Simulation summary

When the (100) surface of Na2HgSe2 (space group I4/mmm) (10.6 Å film) is calculated with DFT (PBEsol), the IP is 3.93 eV. We ran MACE-MPA-0 (machine-learned potential) on a (112̄0) slab of CuRh₃ (space group #166) (8.0 Å film) and found that its surface energy per unit area is 2.22 J m-2. When Ge substituting for Sb (8-fold site) in BaCaZnSb2 (space group Cmc21) (1 in 12) is calculated with r2SCAN meta-GGA (remark: doubtful), the substitutional energy is 1.44 eV. We ran rev-vdW-DF2 on a neutral As vacancy in Ba2GeNAs (space group P21/m) (40-atom cell, from the pure elements) and found that its formation energy is 2.03 eV. When WMoSr₂O₆ (space group #12) is calculated with DFT (PBEsol), the DOS near EF (about ±0.4 eV) is 0.349 states/eV per atom and the ΔH_mix relative to SrMoO₃ (Imma) and SrWO₃ (Imma) is -13.15 meV/atom. We ran PBEsol+DMFT on a neutral missing germanium atom in Co₂CrGe (space group #225) (32-atom cell) and found that its largest local d moment surviving at long times in the paramagnet is 2.898 μ_B and its largest instantaneous d-shell magnetic moment is 3.275 μ_B. We ran r2SCAN meta-GGA on a (1 1 0) slab of CuNiSc (space group #107) (11.3 Å film) and found that its DOS near EF (about ±0.2 eV) is 0.657 states/eV per atom. We ran DFT (PBEsol) on RuSbP (space group Pmn21) and found that its G_VRH is 105.6 GPa, its aggregate Young's modulus Y (VRH) is 260.0 GPa, its Voigt-Reuss-Hill Poisson ratio ν_VRH is 0.231, its longitudinal acoustic velocity (polycrystalline average) is 6.138 km s⁻¹, its transverse sound velocity vt of the polycrystalline aggregate is 3.631 km s⁻¹ and its θD from elastic constants is 460.9 K. When a (1 1 0) slab of Zn₂CaSb₂ (space group #38) (12.2 Å film) is calculated with DFT-LDA (remark: doubtful: the cells may differ in a second way, such as a distortion that only some of them made, so their differences needn't come from the stated change), the IP is 4.38 eV. When a (0 1 0) slab of In₂PdZr (space group #63) (10.4 Å film) is calculated with DFT (PBEsol), the surface energy per unit area is 1.21 J m-2. When SnNb₂Hf (space group #11) is calculated with PET-OMAD-S (machine-learned potential) (remark: doubtful), the heat of formation is -0.23 eV atom⁻¹. When BiSn₃Cu₄ (space group #25) is calculated with r2SCAN meta-GGA, the lattice constant a is 4.209 Å, the cell parameter along the b axis is 5.067 Å, the unit-cell parameter c is 7.259 Å, the D_calc is 8.788 g/cc, the ⟨dNN⟩ is 2.613 Å and the average bond length from Sn to its 6 closest atoms is 2.724 Å.